Simulation summary

| Formula | Space group | Theory | Calculated optical gap E_opt from G_0W_0 plus the Bethe-Salpeter equation [eV] | Lowest direct excitonic transition energy from G₀W₀ and the Bethe–Salpeter equation [eV] | Calculated exciton binding energy included in the optical gap [eV] |
|---|---|---|---|---|---|
| MgHfO₃ (magnesium hafnate) | R3̄, #148 | G0W0 with the Bethe-Salpeter equation (from r2SCAN) | 6.66 | 6.66 | 0.96 |